{"compound": "the reaction CCHCHCHCHC* → 2 CHCHC* on Ru(10-15)", "method": "harmonic transition-state theory on r2SCAN+rVV10//rev-vdW-DF2", "remark": "the same calculation in rev-vdW-DF2 missed its lab check on barriers", "log10 k_fwd (s⁻¹) at 200 °C": 5.8, "log10 k_fwd (s⁻¹) at 300 °C": 7.0, "log10 k_fwd (s⁻¹) at 400 °C": 7.9, "300 °C reverse rate constant per site at unit coverages, log10(k/s⁻¹)": 4.0}
{"compound": "the reaction CCHCHCCHC* → CHCCHCHC* + C* on Rh(111) precovered with 6.0 O per nm²", "system": "1.01 nm² cell", "method": "harmonic transition-state theory on rev-vdW-DF2", "remark": "this method missed its lab check on clean surfaces' barriers; the layer rearranges into a higher form than its reference, and a lower one may exist", "log10 k_fwd (s⁻¹) at 200 °C": -1.8, "log10 k_fwd (s⁻¹) at 300 °C": 0.8, "log10 k_fwd (s⁻¹) at 400 °C": 2.6, "300 °C reverse rate constant per site at unit coverages, log10(k/s⁻¹)": 4.1}
{"compound": "the reaction CH3C(CH3)OH* → CH3C(CH3)O* + H* on Mo(110)", "method": "harmonic transition-state theory on optB88-vdW//rev-vdW-DF2", "remark": "the same calculation in rev-vdW-DF2 missed its lab check on barriers", "log10 k_fwd (s⁻¹) at 200 °C": 7.5, "log10 k_fwd (s⁻¹) at 300 °C": 8.5, "log10 k_fwd (s⁻¹) at 400 °C": 9.2, "300 °C reverse rate constant per site at unit coverages, log10(k/s⁻¹)": -4.5}